PET-OMat-S (machine-learned potential) run on (001) VPtNi surface (space group C2/c, #15), d_slab = 4.3 Å finished: E_surf = 1.98 J/m²
PET-MAD-S 1.6 (machine-learned potential) run on (110) cubic KSF surface, d_slab = 8.6 Å finished: E_surf = 0.25 J/m²
GGA-PBE run on PdNiSi (space group P31m, #157) finished: lattice parameter a = 6.130 Å, c = 3.534 Å
rSCAN run on Sn2In2Se5 (space group Cm, #8) finished: calculated E_gap = 0.00 eV